{"compound": "wurtzite AlN", "space_group": "P63mc", "system": "vacancy of Al next to interstitial H, charge -1, C1 but nearly Cs symmetry, local vibrational mode: the highest of 3, mainly a stretch of N-H", "method": "r²SCAN", "deuterium isotopic shift Δν in the harmonic approximation (D substituted for the defect H) [1/cm]": -883.1, "harmonic frequency ratio r = ω(H)/ω(D) for deuterium substitution of the defect's hydrogen": 1.370, "harmonic wavenumber shift Δν for ¹⁵N-for-¹⁴N substitution at one nitrogen atom 1.03 Å from the defect's hydrogen [1/cm]": -7.0}
{"compound": "polar orthorhombic hafnium oxide", "space_group": "Pca2₁, #29", "system": "complex formed by Ti incorporated on the Hf sublattice and N incorporated on the O sublattice, charge +3, at a 3-fold site of O, C1 symmetry, local vibrational mode: the only one", "method": "r²SCAN", "remark": "its lab check passed, but had no case like this; the structure may be metastable in r2SCAN", "harmonic wavenumber shift Δν for ¹⁵N-for-¹⁴N substitution at the defect's nitrogen atom [1/cm]": -18.8}
{"compound": "alpha-alumina", "space_group": "R-3c, #167", "system": "complex formed by C incorporated on the Al sublattice and C incorporated on the Al sublattice, charge +4, Ci symmetry, local vibrational mode: the 5th highest of 6, mostly of atoms other than the defect's C and C", "method": "r²SCAN", "remark": "its lab check passed, but had no case like this", "Δω_harm (¹²C→¹³C at both defect C atoms) [1/cm]": -1.2}
{"compound": "rutile tin dioxide", "system": "complex formed by N incorporated on the O sublattice and Al incorporated on the Sn sublattice, charge +4, C1 symmetry, local vibrational mode: the highest of 6 found about its light atoms", "method": "r²SCAN", "remark": "its lab check passed, but had no case like this; the defect has a further local mode, which wasn't calculated", "harmonic wavenumber shift Δν for ¹⁵N-for-¹⁴N substitution at the defect's nitrogen atom [1/cm]": -21.8, "harmonic wavenumber shift Δν for ¹⁸O-for-¹⁶O substitution at one oxygen atom 1.26 Å from the defect's nitrogen [1/cm]": -23.0}
{"compound": "cubic C (carbon)", "space_group": "Fd-3m, #227", "system": "complex formed by H at an interstitial site and interstitial C, charge 0, Cs symmetry, local vibrational mode: the highest of 7, mainly a stretch of C-H", "method": "r²SCAN", "deuterium isotopic shift Δν in the harmonic approximation (D substituted for the defect H) [1/cm]": -1024.9, "harmonic frequency ratio r = ω(H)/ω(D) for deuterium substitution of the defect's hydrogen": 1.370, "harmonic isotope shift ν(¹³C) − ν(¹²C) for substitution of the defect C atom [1/cm]": -8.8}
{"compound": "GaAs (gallium arsenide)", "system": "complex formed by Si incorporated on the Ga sublattice and Be incorporated on the Ga sublattice, charge 0, Cs symmetry, local vibrational mode: the 5th highest of 6", "method": "r²SCAN", "²⁸Si→³⁰Si isotope shift of the harmonic frequency for the defect's Si atom [1/cm]": -10.1}
{"compound": "zinc-blende ZnSe", "space_group": "F-43m", "system": "Cl on Se's site next to interstitial H, charge 0, C2v symmetry, local vibrational mode: the 2nd highest of 4, a bend or wag of H across its bonds to Zn and Zn", "method": "r²SCAN", "deuterium isotopic shift Δν in the harmonic approximation (D substituted for the defect H) [1/cm]": -224.8, "harmonic frequency ratio r = ω(H)/ω(D) for deuterium substitution of the defect's hydrogen": 1.393, "³⁵Cl→³⁷Cl isotope shift of the harmonic frequency at the defect's Cl [1/cm]": -0.5}
{"compound": "4H-SiC", "space_group": "P63mc", "system": "P on C's site next to Si on C's site, 4H polytype, charge +1, Cs symmetry, local vibrational mode: the 2nd highest of 3, in a phonon gap", "method": "r²SCAN", "remark": "its lab check passed, but had no case like this", "²⁸Si→³⁰Si isotope shift of the harmonic frequency for the defect's Si atom [1/cm]": -10.2}
{"compound": "cubic Y2O3", "space_group": "Ia-3", "system": "N on O's site next to a vacancy of Y, charge +4, C1 symmetry, local vibrational mode: the 6th highest of 6, mostly of atoms other than the defect's N", "method": "r²SCAN", "remark": "its lab check passed, but had no case like this", "harmonic wavenumber shift Δν for ¹⁵N-for-¹⁴N substitution at the defect's nitrogen atom [1/cm]": -1.8}
{"compound": "InP (indium phosphide)", "system": "complex formed by Si incorporated on the In sublattice and Mg incorporated on the In sublattice, charge 0, Cs symmetry, local vibrational mode: the 8th highest of 12 found about its light atoms, in a phonon gap", "method": "r²SCAN", "remark": "its lab check passed, but had no case like this; further local modes may be missing", "²⁸Si→³⁰Si isotope shift of the harmonic frequency for the defect's Si atom [1/cm]": -1.3, "harmonic wavenumber shift Δν̃ of the ²⁶Mg-labelled defect relative to the ²⁴Mg defect [1/cm]": -1.7}
{"compound": "zinc-blende boron nitride", "system": "complex formed by H at an interstitial site and Si incorporated on the B sublattice, charge 0, C3v symmetry, local vibrational mode: the 2nd highest of 2, 2-fold degenerate", "method": "r²SCAN", "deuterium isotopic shift Δν in the harmonic approximation (D substituted for the defect H) [1/cm]": -475.8, "harmonic frequency ratio r = ω(H)/ω(D) for deuterium substitution of the defect's hydrogen": 1.348}
{"compound": "ZnO (zinc oxide)", "system": "complex formed by a Zn-site vacancy and S incorporated on the O sublattice, charge 0, Cs symmetry, local vibrational mode: the 2nd highest of 4 found about its light atoms, mostly of atoms other than the defect's S, in a phonon gap", "method": "r²SCAN", "remark": "its lab check passed, but had no case like this", "harmonic frequency shift Δω for ³⁴S relative to ³²S at the defect's sulfur site [1/cm]": -1.0, "harmonic wavenumber shift Δν for ¹⁸O-for-¹⁶O substitution at one oxygen atom 1.75 Å from the defect's sulfur [1/cm]": -14.1}
{"compound": "GaN (gallium nitride)", "system": "complex formed by Be incorporated on the Ga sublattice and B incorporated on the Ga sublattice, charge 0, Cs symmetry, local vibrational mode: the 3rd highest of 11", "method": "r²SCAN", "remark": "may lie within the host's longitudinal optical band", "¹¹B→¹⁰B isotope shift of the harmonic frequency for the defect's B atom [1/cm]": 3.2}
{"compound": "AlAs (aluminum arsenide)", "system": "complex formed by H at an interstitial site and C incorporated on the As sublattice, charge -2, C2v symmetry, local vibrational mode: the highest of 14, an asymmetric Al-H-Al stretch", "method": "r²SCAN", "deuterium isotopic shift Δν in the harmonic approximation (D substituted for the defect H) [1/cm]": -371.9, "harmonic frequency ratio r = ω(H)/ω(D) for deuterium substitution of the defect's hydrogen": 1.407}
{"compound": "monoclinic ZrO2", "space_group": "P21/c", "system": "Ga on Zr's site next to N on O's site, charge +4, at a 3-fold site of O, C1 symmetry, local vibrational mode: the 2nd highest of 3, mainly a stretch of O-N", "method": "r²SCAN", "remark": "its lab check passed, but had no case like this; the structure may be metastable in r2SCAN", "harmonic wavenumber shift Δν for ¹⁵N-for-¹⁴N substitution at the defect's nitrogen atom [1/cm]": -27.2, "harmonic wavenumber shift Δν for ¹⁸O-for-¹⁶O substitution at one oxygen atom 1.26 Å from the defect's nitrogen [1/cm]": -27.1}